crystal, case, functional, remark, result
amorphous HfO2 with 6.7 OH/nm², "dichlorobis(cyclopentadienyl)hafnium adsorbed on a full inhibitor layer of acetic acid (bound by AcOH + OH* → C2H3O2* + H2O; 6.7 per nm²), 1.19 nm² cell", transition-state theory on HSE06-D3(BJ)//r²SCAN+rVV10, not checked against measurements; one patch of a glass that a learned potential made; with estimated vibrations, "Arrhenius activation energy for molecular desorption (250 °C) 0.87 eV; log10[k_des,mol (s⁻¹)] at 150 °C 7.3; log10[k_des,mol (s⁻¹)] at 250 °C 9.3; log10[k_des,mol (s⁻¹)] at 350 °C 10.6"
Si vacancy (V_Si) near the interface of SiO2 with the polar basal faces of 4H-SiC, "0.7 Å into the 4H-SiC from interface 1, the Si face, (0001), of 4H-SiC against SiO2, at a site bonded to 3 C + 1 O", HISS, one site in one model; the defect moves or rebonds away from this site; includes a wider rearrangement of the stack; its rebonding leaves an atom further out short of a bond; a broken-symmetry spin state; the same calculation in HSE06 missed its lab check, effective correlation energy U_eff at charge state 0 -0.21 eV
bare AlN(10-10), "reacted H2 (split into H (on N) and H (on Al)), coverage 1.08 per nm²", r²SCAN on r²SCAN+rVV10 geometries, other products may be lower, change in the vacuum energy level from the adsorbate-free to the adsorbate-covered surface 0.19 eV
surface step AlH(CH3)2Cl* + CoCl* → Al(CH3)2Cl* + CoHCl* on the Al/Co-terminated (110) face of CoAl, -, RPBE//rev-vdW-DF2, this method puts whole depositions too far uphill; the program warned about an electronic state, ΔE of reaction with adsorbates at infinite separation -0.01 eV
amorphous InGaZnO4, "In atom (neighbours O at 2.11, 2.12 and 2.19 Å; H at 1.98 Å; nearest metal Zn at 2.99 Å; 1.94 Å from the defect) with the most spin in its sphere at an O vacancy holding one H (charge 0; as H on metal; the missing O was bonded to 2 In and 1 Zn; nearest metals In at 1.9 Å, In at 2.2 Å, Zn at 2.4 Å, Ga at 3.4 Å and Ga at 3.6 Å)", r2SCAN meta-GGA, a learned potential made the glass; it may ionize in a larger cell; this form is never the stable one in HSE06, s-like net spin within the atom's PAW radius 0.156 electrons; p-orbital spin population in the atom's PAW sphere 0.055 electrons; d spin density integrated over the atom's PAW sphere 0.001 electrons
amorphous oxide of In and Ga in the atomic ratio 2:1, "In atom (neighbours O at 2.10, 2.15, 2.19, 2.23, 2.25 and 2.27 Å; nearest metal Ga at 2.99 Å; 4.2 Å from the defect) at an O vacancy (charge +1; the missing O was bonded to 4 In; nearest metals In at 2.1 Å, In at 2.1 Å, In at 2.4 Å, In at 2.4 Å and Ga at 3.8 Å)", LAK on r²SCAN geometries, not checked against measurements; a learned potential made the glass; it may ionize in a larger cell; the isotropic part lacks core polarization, A_iso(¹¹⁵In) 77.0 MHz; principal hyperfine parameter A_ii of ¹¹⁵In (smallest in magnitude) 74.0 MHz; ¹¹⁵In A-tensor principal value (middle by absolute value) 75.0 MHz; principal value of A(¹¹⁵In) with the largest magnitude 83.0 MHz
"SiH3Cl on Si(100)-(2×1) where every dimer carries one OH on one atom and one H on the other, the OH always on the same side of the row", "coverage 0.85 per nm², intact", HSE06-D3//r²SCAN+rVV10, not checked against measurements, adsorption energy E_ads (negative = exothermic) -0.49 eV
Ba-substituted perovskite SrTiO3 (3 Ba on Sr sites per 4 formula units), "lowest arrangement found, (110) film at +2% biaxial strain, space group Pm", HSE06 on r²SCAN+rVV10 geometries, not checked against measurements; for one orientation of the dopants, theoretical electronic band gap 3.90 eV
cubic diamond (carbon), "S_C defect, charge +1, 1 unpaired electron, no free-carrier scattering, 1e20 defects/cm³", HSE06 (partly with r²SCAN force constants) + T-matrix and Boltzmann transport, "the same calculation in r2SCAN missed its lab check on dopants that give free carriers; leaves out scattering by the defect's spin or reorientation; from a small supercell, whose images affect the defect strongly; the force constants are rough", lattice thermal conductivity κ_L at 300 K in the mass-only approximation for defect scattering 1070 W m-1 K-1; κ_lat at 300 K with the defect modeled as a pure force-constant perturbation 777 W m-1 K-1
the third intermediate in the aqueous cleavage of the Si-O bond of Si(OH)3-OSi(OH)3 (a cluster model of SiO2) by HF with H3O⁺, "3 further explicit waters, etchant at 1 mol/L, its parts already together, associative path; at this point: adduct", B3LYP-D4/C-PCM, -, Si(central)–O(leaving) bond length 2.017 Å; new Si–F bond length 1.665 Å; bond angle between the newly attached and departing groups 178 °
CH3C(CH)O + O → CH3C(C)O + OH reaction with all species adsorbed on Cu(111), -, harmonic transition-state theory on rev-vdW-DF2, this method missed its lab check on barriers, log10 of the forward reaction rate per site in s⁻¹ at unit coverages and 200 °C 1.4; log10 of the forward reaction rate per site in s⁻¹ at unit coverages and 300 °C 3.4; log10 of the forward reaction rate per site in s⁻¹ at unit coverages and 400 °C 4.9; base-10 logarithm of the per-site reverse rate constant in s⁻¹ at 300 °C and unit coverages 5.1
amorphous Si3N4 with 4.3 NH2 and 4.3 NH per nm², "reaction N-H* + Ru(EtCp)(dmpd) → N-Ru(dmpd)* + EtCpH (Ru(EtCp)(dmpd) = (2,4-dimethylpentadienyl)(ethylcyclopentadienyl)ruthenium), 1.16 nm² cell", ωB97M-V//r²SCAN+rVV10, r2SCAN+rVV10 missed its lab check on barriers; crowded by its periodic images; its edge-sharing tetrahedra may be unusually reactive; one patch of a glass that a learned potential made; the slab has a lower form, barrier height measured from the adsorbed state 2.54 eV; transition-state energy relative to the separated reactants 1.44 eV
Ru(0001)-(2×2) with 0.25 ML of O in hcp sites, "N atom (bonded to 2 C and Mo; N-C 1.46 Å, N-Mo 1.96 Å) of intact adsorbed Mo(NMe2)4, coverage 0.99 per nm²", PBEsol ΔSCF on r²SCAN+rVV10 geometries, "not checked against measurements; partly dissociated, with a bond stretched by over 18%", "core-level N 1s binding-energy shift (relative to N bonded to 2 C and Mo in gaseous Mo(NMe2)4, after adding the adsorbate-free surface's work function) 0.37 eV"
gas-phase dissociative ionization e⁻ + Sb(OMe)3 → Sb(OMe)2⁺ + OCH3 + 2 e⁻, -, B2GP-PLYP-D3(BJ)//ωB97X-D3(BJ), not checked against measurements, reaction threshold energy from thermochemistry at 0 K 10.15 eV
Gd-doped wurtzite AlN with Gd on 41.7% of cation sites, "stress-free, one quasi-random Al28Gd20N48 cell, lowest unconstrained path found for polarization reversal in 48 formula units", r²SCAN+rVV10, not checked against measurements, polarization switching barrier 32.6 meV per formula unit
isolated neutral Ni–Ru diatomic system, "lowest electronic state found, positive if the Ru end is positive", scalar-relativistic r²SCAN, -, dipole at 0.3 Å internuclear separation -1.09 D; dipole at 0.35 Å internuclear separation 1.53 D; dipole at 0.4 Å internuclear separation 2.11 D; dipole at 0.45 Å internuclear separation 2.27 D; dipole at 0.5 Å internuclear separation 3.54 D; dipole at 0.6 Å internuclear separation 2.36 D
CH3CCH3 adsorbate on the silicon-terminated (112) face of tetragonal-phase WSi2, -, r²SCAN+rVV10//rev-vdW-DF2, the same calculation in rev-vdW-DF2 missed its lab check, formation energy w.r.t. CH4(g) + H2(g) 2.03 eV
reactant complex (RC) of the oxidative addition RhCl(PF3)(g) + SiH2Cl2(g) → RhH(SiHCl2)Cl(PF3)(g), triplet, ωB97X-D3(BJ), -, "ΔS(298 K, 1 bar) relative to separated reactants -157.5 J/(mol K); bond length d_Rh–Cl of the additional bond between the two reacting species 2.74 Å; MBO of the extra Rh–Cl bond between the two reactants 0.24; q_Hirshfeld (first reactant fragment) -0.18 e; excess of spin-up over spin-down electrons on the first reactant's atoms 1.87"
O-vacancy defect near the interface of an amorphous ZrO2 film on amorphous Al2O3, "3.1 Å into the amorphous ZrO2 from interface 2, at a site bonded to 2 Zr", TASK, one site in one model; shallow levels aren't counted; a lower structure may be missing, lowest-formation-energy charge state with the Fermi level at the valence band edge of amorphous ZrO2 2 e; q at E_F = E_CBM of amorphous ZrO2 0.00 e
gaseous InH2Ph⁻, "doublet, anion of: dihydrido(phenyl)indium", ωB97X-D3(BJ), -, stockholder (Hirshfeld) charge on In -0.07 e; q_Hirshfeld of each terminal H on the central In -0.23 e; Hirshfeld charge on the phenyl ligand -0.48 e; spin population (Hirshfeld) of the indium atom 0.79; Hirshfeld spin population ρ_spin of each single-atom H substituent on the central In 0.05; Hirshfeld spin population on the phenyl ligand 0.11
dissociative electron capture by gaseous SiHBrI2 to give SiHBrI⁻ and atomic iodine, -, CCSD(T)//ωB97X-D3(BJ), not checked against measurements, reaction threshold energy from thermochemistry at 0 K 0.27 eV
Al(CH3)* → Al* + CH3* on Ni(111), -, RPBE//rev-vdW-DF2, -, activation barrier relative to the adsorbed reactant 1.57 eV
SiH3N(CH3)2(ads) → N(CH3)2(ads) + SiH3(ads) on NiSi2(111) with Si termination, -, harmonic transition-state theory on RPBE//rev-vdW-DF2, "only an estimate, as no saddle converged", "base-10 logarithm of the per-site reverse rate constant in s⁻¹ at 300 °C and unit coverages 1.5; log10 γ at 300 °C, γ = reaction probability per gas-surface collision -10.4"
water-solvated dianion CO3²⁻, "singlet; ligand, in any protonation state: carbonate", B3LYP-D4/C-PCM with 12 explicit outer waters, -, mean number of H-bonds donated by the solute to the outer waters 0.0; average number of HBs accepted from the outer solvating waters 7.7